* Mn1 O4 V1 (space group Cmcm), -1.5% uniaxial strain along [100]: DFT-LDA lattice constant a 5.402 Å, lattice constant b 8.217 Å, lattice constant c 5.668 Å, density 4.484 g/cm³, mean distance to the nearest neighbour 1.738 Å, shortest distance from Mn to its first shell of neighbours 1.852 Å
* Ga4 Ni1 Zn1 (space group C2/m): GGA-PBEsol lattice constant a 7.087 Å, lattice constant b 4.071 Å, lattice constant c 7.171 Å, density 6.870 g/cm³, mean distance to the nearest neighbour 2.434 Å, β of the conventional cell 109.7 °